Simulation summary

| Compound | Symmetry | System | Method | Result |
|---|---|---|---|---|
| SnTiV | I4/mmm | (001) facet, 14.3 Å film | DFT-HSE06 | density of states within about 0.2 eV of the Fermi level 0.332 states/eV per atom |
| Cu$_3$ScY$_2$ | P4/mmm | (110) facet, 9.5 Å film | DFT-PBEsol | work function 3.33 eV |